Computed values

A neutral vacancy on the titanium sublattice (v_Ti) (site 2 of 2) in rhombohedral VTi2ScO6 (space group R3, rhombohedral) (40-atom supercell) was studied in r2SCAN+rVV10, where its DOS near EF (about ±0.4 eV) equals 0.277 states/eV per atom, its spin polarization near the Fermi level equals 50.90 %, its net spin magnetisation per cell equals 11.98 μB and its largest atomic spin magnetic moment equals 1.960 μB.
Within MS-PBEl, tetragonal TaSiTe (space group P4/nmm, tetragonal) is found to have a theoretical band gap Eg of 0.00 eV.
The (001) facet of triclinic TiZnO3 (space group P-1, triclinic) (film 10.0 angstroms in thickness) was studied in r2SCAN+D3(BJ), where its surface formation energy equals 0.78 J m⁻².
Within DFT-r2SCAN, tetragonal Al2CuNiIr2Zr2 (space group P-4m2, tetragonal) is found to have a DOS near EF (about ±0.4 eV) of 0.609 states/eV per atom.
Measurements on undoped ZnGaInO4 (phase not stated) find a band gap of 3.4 eV. A substitutional magnesium impurity at the gallium site (Mg_Ga) in rhombohedral ZnGaInO4 (space group R3m, rhombohedral) (1 of 4 replaced) was studied in DFT-HSE06, where its theoretical max. energy gap near EF equals 2.911 eV, its theoretical energy gap between occupied and unoccupied states equals 0.000 eV, its net spin magnetisation per cell equals 1 μB and its largest atomic spin magnetic moment equals 0.162 μB.
Within HISS, a neutral vacancy on the selenium sublattice (V_Se) (site 1 of 9) in trigonal Pt4HfSe9Te (space group P3m1, trigonal) (45-atom supercell) is found to have a DOS near EF (about ±0.4 eV) of 0.139 states/eV per atom.
SrAg2GaSi (space group I4mm) was studied in DFT-PBEsol, where its volume equals 20.3 Å³/atom.
Within DFT (LDA), trigonal Ni8Co3Fe (space group P-31m, trigonal) is found to have a total magnetic moment per atom of 1.02 μ_B/atom.
The (100) facet of tetragonal Pt2HfMgSr (space group I-4m2, tetragonal) (film 8.7 angstroms in thickness) was studied in HISS+SOC, where its E_vac − EF equals 3.31 eV.
tetragonal OsRbCsO4 (space group I-4, tetragonal) was studied in DFT-PBEsol, where its formation energy equals -1.37 eV per atom.
Within DFT-HSE06, the (100) facet of orthorhombic RbIO2F2 (space group Pca21, orthorhombic) (film 8.4 angstroms in thickness) is found to have a surface formation energy of 0.18 J m⁻².
A substitutional aluminum impurity at the platinum site (Al_Pt) (site 1 of 2) in trigonal Pt4Rh7Ru (space group P-3m1, trigonal) (25% Al doping) was studied in rev-vdW-DF2, where its DOS near EF (about ±0.4 eV) equals 1.212 states/eV per atom.
Within TPSS, the (010) facet of orthorhombic Al2InSb3 (space group Imm2, orthorhombic) (film 6.7 angstroms in thickness) is found to have an ionization potential (IP) of 4.79 eV.
A substitutional beryllium impurity at the cobalt site (Be_Co) in B2 FeCo (1 of 16 replaced) was studied in DFT-r2SCAN, where its DOS near EF (about ±0.4 eV) equals 0.493 states/eV per atom, its spin polarization near the Fermi level equals -46.41 %, its net spin magnetisation per cell equals 74.62 μB and its largest atomic spin magnetic moment equals 3.026 μB.
The (100) surface of Ti5Cr (space group Cmmm) (8.9 Å film) was studied in DFT-PBEsol, where its E_vac − EF equals 4.23 eV.
Within DFT-r2SCAN, a neutral iridium-on-yttrium antisite (Ir_Y) in orthorhombic IrYSi (space group Pnma, orthorhombic) (24-atom supercell) is found to have a DOS near EF (about ±0.4 eV) of 0.327 states/eV per atom.